Computed values

With r2SCAN+U, we obtain for Ba2CoIr3O12 (C2/m) an elastic constant (C12) of 50.0 GPa, an elastic constant (C13) of 88.8 GPa and an elastic constant (C22) of 171 GPa.